Calculations on B4N3P in Pm with DFT (PBEsol) yield a CBM effective mass of 0.42 m0.
With DFT (r2SCAN), we obtain for PbSr2 in Fm-3m (remark: doubtful) a CBM effective mass of 0.51 m0.